Calculated properties

MgMn$_{6}$Ga$_{6}$ (No. 191) / DFT-PBEsol (remark: doubtful) / ρ$_{calc}$: 7.213 g/cc / average nearest-neighbor distance: 2.526 Å / lattice parameter a: 4.973 Å / lattice constant c: 8.302 Å / mean distance between the manganese site and the 10 closest atoms: 2.517 Å
WSi$_{3}$C$_{4}$ (No. 156) / MS2 (remark: doubtful: it includes the strain energy of another functional's geometry) / heat of formation: 0.13 eV atom⁻¹